1. amorphous Al<sub>2</sub>O<sub>3</sub> with 7.2 OH/nm², reaction O-[C4H12NSi]* + Mo(NtBu)2(NMe2)2 → O-Mo(NtBu)2(NMe2)* + [C4H12NSi]NMe2 (Mo(NtBu)2(NMe2)2 = bis(tert-butylimido)bis(dimethylamido)molybdenum) at a full inhibitor layer of bis(dimethylamino)dimethylsilane (bound by SiMe2(NMe2)2 + H* → SiC4H12N* + C2H7N; 1.8 per nm²), 1.11 nm² cell, gas at 10 Pa: transition-state theory on HSE06-D3(BJ)//r²SCAN+rVV10 (remark: not checked against measurements; a higher saddle may lie on the way; an unconfirmed saddle; crowded by its periodic images; one patch of a glass that a learned potential made; the slab has a lower form; with estimated vibrations) log10 of the forward rate constant from the adsorbed state (s⁻¹) at 250 °C -26.0
2. clean (110) facet of Mo, reaction MoOF4 → MoF4* + O* at a full inhibitor layer of acetylacetone (enol) (bound by Hacac → C5H7O2* + ½ H2; 3.3 per nm²), 1.54 nm² cell, gas at 10 Pa: transition-state theory on rev-vdW-DF2//r²SCAN+rVV10 (remark: not checked against measurements; each molecule is taken to wait as the bound ion; from a constrained structure, not a true saddle; the adsorbed precursor is ionized, so this holds only at about one per cell; with estimated vibrations) log10 of the forward rate constant from the adsorbed state (s⁻¹) at 400 °C 0.2
3. β-Si3N4(0001) with 6.0 OH and 6.0 NH per nm², reaction O-[C3H9Si]* + HfCl4 → O-HfCl3* + [C3H9Si]Cl at a full inhibitor layer of (dimethylamino)trimethylsilane (bound by SiMe3(NMe2) + H* → SiC3H9* + C2H7N; 2.0 per nm²), 1.50 nm² cell, gas at 10 Pa: transition-state theory on HSE06-D3(BJ)//r²SCAN+rVV10 (remark: not checked against measurements; the slab has a lower form; with estimated vibrations) log10 of the forward rate constant from the adsorbed state (s⁻¹) at 250 °C -5.2
4. amorphous SiO<sub>2</sub> with 4.1 OH/nm², reaction O-[C4H12NSi]* + Hf(NMe2)4 → O-Hf(NMe2)3* + [C4H12NSi]NMe2 (Hf(NMe2)4 = tetrakis(dimethylamido)hafnium) at a full inhibitor layer of bis(dimethylamino)dimethylsilane (bound by SiMe2(NMe2)2 + H* → SiC4H12N* + C2H7N; 2.1 per nm²), less one molecule per cell,, 1.45 nm² cell, gas at 10 Pa: transition-state theory on HSE06-D3(BJ)//r²SCAN+rVV10 (remark: not checked against measurements; one patch of a glass that a learned potential made; the reference layer relaxed to a lower form; the slab has a lower form; with estimated vibrations) log10 of the forward rate constant from the adsorbed state (s⁻¹) at 250 °C -7.3
5. amorphous Ta<sub>2</sub>O<sub>5</sub> with 4.7 OH/nm², reaction O-H* + Hf(MeCp)2Me2 → O-Hf(MeCp)Me2* + MeCpH (Hf(MeCp)2Me2 = dimethylbis(methylcyclopentadienyl)hafnium), 1.27 nm² cell, gas at 10 Pa: transition-state theory on HSE06-D3(BJ)//r²SCAN+rVV10 (remark: r2SCAN+rVV10 missed its lab check on sticking probabilities; one patch of a glass that a learned potential made; the slab has a lower form; with estimated vibrations) log10 of the forward rate constant from the adsorbed state (s⁻¹) at 250 °C -1.2
6. bare W(110), reaction Ru(EtCp)2 → Ru(EtCp)* + EtCp* (Ru(EtCp)2 = bis(ethylcyclopentadienyl)ruthenium) at a full inhibitor layer of acetylacetone (enol) (bound by Hacac → C5H7O2* + ½ H2; 2.7 per nm²), 1.48 nm² cell, gas at 10 Pa: transition-state theory on rev-vdW-DF2//r²SCAN+rVV10 (remark: not checked against measurements; a structure isn't fully relaxed; from a constrained structure, not a true saddle; the inhibitors move aside, over an unknown barrier; with estimated vibrations) log10 of the forward rate constant from the adsorbed state (s⁻¹) at 250 °C -36.1
7. Cu<sub>2</sub>O(100) with a bridging OH density of 5.6 nm⁻², as a model of the native oxide on Cu, reaction HfCl4 → HfCl3* + Cl* at a full inhibitor layer of butylphosphonic acid (bound by BuPO3H2 + OH* → PC4H10O3* + H2O; 5.6 per nm²), 1.43 nm² cell, gas at 10 Pa: transition-state theory on optB88-vdW//r²SCAN+rVV10 (remark: not checked against measurements; a surface atom is drawn up, over an unknown barrier; from a constrained structure, not a true saddle; with estimated vibrations) log10 of the forward rate constant from the adsorbed state (s⁻¹) at 250 °C -46.8
8. clean TiN(100), reaction benzotriazole → C6H4N3* + H* (by N-H scission, with the H going to the surface's N), 1.16 nm² cell, gas at 10 Pa: transition-state theory on optB88-vdW//r²SCAN+rVV10 (remark: r2SCAN+rVV10 missed its lab check on sticking probabilities; with estimated vibrations) log10 of the forward rate constant from the adsorbed state (s⁻¹) at 250 °C 8.6
9. amorphous TiO2 with 4.1 OH per nm², reaction [C4H12NSi]* + Ru(tmm)(CO)3 → [C4H12NSi]Ru(tmm)(CO)2* + CO (Ru(tmm)(CO)3 = tricarbonyl(trimethylenemethane)ruthenium) at a full inhibitor layer of bis(dimethylamino)dimethylsilane (bound by SiMe2(NMe2)2 + H* → SiC4H12N* + C2H7N; 2.0 per nm²), less one molecule per cell,, 1.46 nm² cell, gas at 10 Pa: transition-state theory on HSE06-D3(BJ)//r²SCAN+rVV10 (remark: not checked against measurements; an unconfirmed saddle; one patch of a glass that a learned potential made; with estimated vibrations) log10 of the forward rate constant from the adsorbed state (s⁻¹) at 250 °C -8.8
10. amorphous HfO2 with 6.7 OH per nm², reaction O-[C3H9Si]* + Hf(NMe2)4 → O-Hf(NMe2)3* + [C3H9Si]NMe2 (Hf(NMe2)4 = tetrakis(dimethylamido)hafnium) at a full inhibitor layer of (dimethylamino)trimethylsilane (bound by SiMe3(NMe2) + H* → SiC3H9* + C2H7N; 2.5 per nm²), less one molecule per cell,, 1.19 nm² cell, gas at 10 Pa: transition-state theory on ωB97M-V//r²SCAN+rVV10 (remark: not checked against measurements; from a constrained structure, not a true saddle; one patch of a glass that a learned potential made; other bonds change too; with estimated vibrations) log10 of the forward rate constant from the adsorbed state (s⁻¹) at 250 °C -8.0
11. Si(100)-2×1:H, with a single H on every dimer atom, reaction Si-H* + MoCl5 → Si-MoCl4* + HCl at a full inhibitor layer of butylphosphonic acid (bound by BuPO3H2 + H* → PC4H10O3* + H2; 5.1 per nm²), less one molecule per cell,, 1.18 nm² cell, gas at 10 Pa: transition-state theory on HSE06-D3(BJ)//r²SCAN+rVV10 (remark: not checked against measurements; a higher saddle may lie on the way; an unconfirmed saddle; its electronic state is in doubt; with estimated vibrations) log10 of the forward rate constant from the adsorbed state (s⁻¹) at 400 °C -6.2
12. amorphous WO<sub>3</sub> with 4.1 × 10¹⁴ OH/cm² (model of W native oxide), reaction Ru(C6H6)(chd) → C12H13Ru* + H* (by C-H scission; Ru(C6H6)(chd) = (benzene)(1,3-cyclohexadiene)ruthenium), 1.46 nm² cell, gas at 10 Pa: transition-state theory on optB88-vdW//r²SCAN+rVV10 (remark: r2SCAN+rVV10 missed its lab check on sticking probabilities; a lower path may exist; one patch of a glass that a learned potential made; with estimated vibrations) log10 of the forward rate constant from the adsorbed state (s⁻¹) at 250 °C -1.5
13. amorphous InGaZnO<sub>4</sub> with 6.9 OH/nm², reaction O-H* + Ru(tmm)(CO)3 → O-Ru(CO)3(tmm·H)* (Ru(tmm)(CO)3 = tricarbonyl(trimethylenemethane)ruthenium) at a full inhibitor layer of butanethiol (bound by BuSH + OH* → C4H9S* + H2O; 5.2 per nm²), 1.16 nm² cell, gas at 10 Pa: transition-state theory on optB88-vdW//r²SCAN+rVV10 (remark: not checked against measurements; from a constrained structure, not a true saddle; one patch of a glass that a learned potential made; the slab has a lower form; with estimated vibrations) log10 of the forward rate constant from the adsorbed state (s⁻¹) at 250 °C -35.4
14. clean (111) facet of Cu, reaction [C5H4N]* + Hf(NEtMe)4 → NEtMe* + [C5H4N]Hf(NEtMe)3* (Hf(NEtMe)4 = tetrakis(ethylmethylamido)hafnium) at a full inhibitor layer of pyridine (bound by pyridine → C5H4N* + ½ H2; 4.7 per nm²), less one molecule per cell,, 1.48 nm² cell, gas at 10 Pa: transition-state theory on rev-vdW-DF2//r²SCAN+rVV10 (remark: not checked against measurements; a surface atom is drawn up, over an unknown barrier; from a constrained structure, not a true saddle; with estimated vibrations) log10 of the forward rate constant from the adsorbed state (s⁻¹) at 250 °C -14.7
15. hydroxylated m-ZrO<sub>2</sub>(-111) with 4.5 × 10¹⁴ bridging OH/cm², reaction O-[C3H9Si]* + HfCl4 → O-HfCl3* + [C3H9Si]Cl at a full inhibitor layer of (dimethylamino)trimethylsilane (bound by SiMe3(NMe2) + H* → SiC3H9* + C2H7N; 3.0 per nm²), less one molecule per cell,, 1.33 nm² cell, gas at 10 Pa: transition-state theory on HSE06-D3(BJ)//r²SCAN+rVV10 (remark: not checked against measurements; with estimated vibrations) log10 of the forward rate constant from the adsorbed state (s⁻¹) at 250 °C -0.2
16. clean (0001) facet of Ru, reaction Hf(NMe2)4 → Hf(NMe2)3* + NMe2* (Hf(NMe2)4 = tetrakis(dimethylamido)hafnium) at a full inhibitor layer of hexanethiol (bound by HexSH → C6H13S* + ½ H2; 5.7 per nm²), less one molecule per cell,, 1.57 nm² cell, gas at 10 Pa: transition-state theory on optB88-vdW//r²SCAN+rVV10 (remark: not checked against measurements; a structure isn't fully relaxed; from a constrained structure, not a true saddle; with estimated vibrations) log10 of the forward rate constant from the adsorbed state (s⁻¹) at 250 °C -53.7